Simulation summary

Compound & Space group & Case & Functional & Result \\
\hline
4H-SiC & - & +4.5% biaxial strain in the (0001) plane, other dimensions held & PBE & average nearest-neighbour interatomic distance 1.918 Å; shortest C nearest-neighbour distance 1.914 Å; largest C–ligand distance in the first coordination shell 1.967 Å \\
CdS & P3_121 & on the lattice of HgS & PBE & average nearest-neighbour interatomic distance 2.770 Å; mean distance d_avg of the 6 nearest atoms from the Cd site 2.809 Å \\
InGaAl2O6 & R3 & +2% uniaxial strain along [0001], other dimensions held & r2SCAN & average nearest-neighbour interatomic distance 1.925 Å; shortest O nearest-neighbour distance 1.892 Å; largest O–ligand distance in the first coordination shell 2.268 Å \\
Hf2ZrTiN4 & Cm & +3% biaxial strain in the (001) plane, other dimensions held & LDA & average nearest-neighbour interatomic distance 2.199 Å; shortest Hf nearest-neighbour distance 2.197 Å; largest Hf–ligand distance in the first coordination shell 2.282 Å \\
CdZnPbGeO6 & R3 & on the lattice of CdZnSnGeO6 & PBEsol & average nearest-neighbour interatomic distance 1.965 Å; mean distance d_avg of the 6 nearest atoms from the Pb site 2.166 Å \\
ZrGeO4 & P-4m2 & on the lattice of ZrTiO4 & r2SCAN & average nearest-neighbour interatomic distance 1.967 Å; mean distance d_avg of the 4 nearest atoms from the Ge site 1.939 Å \\
In3PSb2 & I-4m2 & on the lattice of In3AsSb2 & PBE & average nearest-neighbour interatomic distance 2.780 Å; mean distance d_avg of the 4 nearest atoms from the P site 2.691 Å \\
WMo3N4 & P-6m2 & +1.12% shear strain between [11-20] and [1-100] & PBE & average nearest-neighbour interatomic distance 2.158 Å; shortest N nearest-neighbour distance 2.135 Å; largest N–ligand distance in the first coordination shell 2.258 Å \\